* MnLiNaI4 [I-4]: PBE0-1/3 theoretical band gap 5.78 eV